| compound | symmetry | method | result | experimental value |
|---|---|---|---|---|
| Sr2Pd3Sb | R-3m | r2SCAN | unscreened free-electron (Drude) plasma energy 4.20 eV; unscreened plasma energy (minimum over polarisation directions) 3.58 eV; lowest plasmon energy ħω_pl 10.64 eV; −ε_1/ε_2 at 633 nm 0.24; solar-weighted absorptance of an optically thick sample 41 %; visible light transmittance of a 10 nm film 38 % | - |
| BaNiCo3O8 | R-3m | r2SCAN+U | G-modulus 43.0 GPa; Young modulus 108 GPa; Poisson's ratio 0.26; ρ_calc 4.71 g/cc; hydrostatic bulk modulus 72.0 GPa; elastic anisotropy (universal index) 3.5 | - |
| ZnIn3AsSe4 | P1 | GW (G0W0@r2SCAN) | calculated min. direct gap 1.89 eV; Z_VBM 0.76; quasiparticle weight at the conduction band minimum 0.79; calculated band-gap energy (incl. SOC) 1.80 eV; calculated lowest direct energy gap with spin–orbit effects 1.80 eV | - |
| BaTiNiP2 | I-4m2 | r2SCAN | Ba 5p orbital occupancy per atom 6.0; occupied Ba 5p band centre relative to the VBM -14.08 eV; Ti 3d orbital occupancy per atom 3.0; occupied Ti 3d band centre relative to the VBM -2.52 eV; Ni 3d orbital occupancy per atom 8.9; occupied Ni 3d band centre relative to the VBM -1.82 eV | - |
| Hf2TaZn | P4/mmm | r2SCAN | mean net atomic charge of Hf from Bader analysis 0.98 e; mean net atomic charge of Ta from Bader analysis -0.86 e; mean net atomic charge of Zn from Bader analysis -1.11 e | - |
| Nd3NiGaS7 | P6_3 | r2SCAN | average Bader volume of Nd 18.7 Å³; average Bader volume of Ni 10.6 Å³; average Bader volume of Ga 11.7 Å³; average Bader volume of S 26.3 Å³ | - |
| FrLiAm2O4 | Cmcm | r2SCAN | mean atomic volume 16.7 Å^3/atom | - |
| Hf2Si | I4/mcm | r2SCAN | G-modulus 109 GPa; Young modulus 263 GPa; Poisson's ratio 0.20; ρ_calc 11.5 g/cc; hydrostatic bulk modulus 148 GPa; elastic anisotropy (universal index) 0.09 | density = 11.7 g/cm³ (tetragonal, calculated from lattice constants) |